Simulation summary

hexagonal Gd2Si6Th (P6/mmm); r2SCAN; magnetic moment: 0.00 μB/atom
cubic Gd2PdZn (Fm-3m); PBE; magnetic moment: 0.00 μB/atom
monoclinic AsF8Y (P2/m); PBE; magnetic moment: 0.00 μB/atom
gurimite (Ba3O8V2); PBE; magnetic moment: 0.00 μB/atom
orthorhombic BrClCs2F4Os (Fmm2); r²SCAN+rVV10; magnetic moment: 0.00 μB/atom
trigonal AsCa2Cl5Mn2 (P-3m1); r²SCAN+U+rVV10; magnetic moment: 0.00 μB/atom
trigonal CrO6TeY (P-31c); r²SCAN+U; magnetic moment: 0.00 μB/atom
orthorhombic BeNiTi4 (Cmmm); r²SCAN+rVV10; magnetic moment: 0.00 μB/atom
cubic GaNiTa (F-43m); r²SCAN+rVV10; magnetic moment: 0.00 μB/atom
tetragonal AgC2N2Tl (P4/mmm); r2SCAN; magnetic moment: 0.00 μB/atom
rhombohedral Cl9Cs3Tl2 (R-3c); r²SCAN+rVV10; magnetic moment: 0.00 μB/atom
tetragonal CuDyF6 (I4/m); r2SCAN (remark: 4f moments left out); magnetic moment: 0.00 μB/atom
tetragonal AlH4KO4 (I41/a); r2SCAN; magnetic moment: 0.00 μB/atom
tetragonal Te (I4/mcm); PBE; magnetic moment: 0.00 μB/atom
monoclinic AcO4Pa (C2/m); r2SCAN; magnetic moment: 0.00 μB/atom
rhombohedral MgO2V (R-3m); r2SCAN; magnetic moment: 0.00 μB/atom
K2YGaTe4 (P-1); r2SCAN; magnetic moment: 0.00 μB/atom
monoclinic B5Ba2ClO9 (Cc); r2SCAN; magnetic moment: 0.00 μB/atom
hexagonal CsF3Mn; r²SCAN+rVV10; magnetic moment: 0.00 μB/atom
orthorhombic B4ReW3 (Pmm2); r2SCAN; magnetic moment: 0.00 μB/atom
rhombohedral Gd2Ir7 (R-3m); r2SCAN; magnetic moment: 1.53 μB/atom
hexagonal Mo3NbRe3 (P-6m2); r²SCAN+rVV10; magnetic moment: 0.00 μB/atom
Sc3Ni2Ge3 (Cmcm); PBE; magnetic moment: 0.00 μB/atom
tetragonal Cs2I6PbSr (P4/mmm); HSEsol; magnetic moment: 0.00 μB/atom
orthorhombic Ni3PtTh4 (Pmc21); r2SCAN; magnetic moment: 0.00 μB/atom
tetragonal F3HgPb (I4/mmm); r²SCAN+rVV10; magnetic moment: 0.00 μB/atom
rhombohedral F12Mg3Ni2 (R3); r²SCAN+U (remark: the magnetic order is undecided); magnetic moment: 0.12 μB/atom
tetragonal Ba3BrMnTe4 (I4/mcm); PBE; magnetic moment: 0.44 μB/atom
monoclinic O4PtRh (P2/m); r2SCAN (remark: the magnetic order is undecided); magnetic moment: 0.17 μB/atom
colquiriite-type CrF6LiSr; r²SCAN+U (remark: the magnetic order is undecided); magnetic moment: 0.33 μB/atom
SrMn2P2 (P-3m1); r2SCAN; magnetic moment: 0.00 μB/atom
orthorhombic EuO4S (Pnma); r2SCAN (remark: the magnetic order is undecided); magnetic moment: 1.17 μB/atom